{"compound": "interstitial H in amorphous In2O3 (in cells of 150 atoms)", "system": "model 6 (150 atoms/cell), Fermi level at EC, reservoir ½H2", "method": "HISS", "remark": "a learned potential made the glass; not checked against measurements", "formation energy E^f[X^q] of the lowest-energy site, q = +1 [eV]": -1.54, "formation energy at the energetically preferred site for net charge -1, taking only the hydride form for the -1 state [eV]": 0.40, "ΔEf of OH adjacent to two trapped electrons at its lowest-energy site (q = -1) [eV]": -0.11}